{"formula": "cubic SrSnF6", "sg": "Fm-3m, no. 225", "xc": "DFT-HSE06", "calculated least direct gap [eV]": 8.10, "calculated band gap with spin-orbit coupling [eV]": 8.09, "calculated least direct gap with spin-orbit coupling [eV]": 8.09}
{"formula": "monoclinic Ni5PtTe12", "sg": "C2/m, no. 12", "xc": "r2SCAN+rVV10", "volume [Å³ per atom]": 23.8}
{"formula": "orthorhombic CaCuO2", "sg": "Cmmm, no. 65", "xc": "DFT-HSE06", "calculated band gap [eV]": 0.93, "measured": "CaCuO2 (P4/mmm): band gap = 1.5 eV"}
{"formula": "rhombohedral Cr2(CN2)3", "sg": "R-3c, no. 167", "xc": "DFT-r2SCAN", "other spins edge below the valence band top [eV]": 0.93, "other spins edge above the conduction band bottom [eV]": 0.23}